Computed values

monoclinic Cd1 O6 Re1 Sr2 (space group C2/m) by r²SCAN => heat of formation -2.3 eV/atom